Crystal & Case & Method & Remark & In 3d core-electron binding energy shift (ΔCEBE) from gas-phase InCl$_3$ (vacuum-level reference) to the solid (In$_{0.5}$Ga$_{0.5}$As VBM reference) [eV] \\
\hline
Al$_2$O$_3$/In$_{0.5}$Ga$_{0.5}$As(110) & mean line of the regular In atoms inside the In0.5Ga0.5As in a stack & HSE06 ΔSCF & one small model of the interface; the alloy is an ordered stand-in & -9.48 \\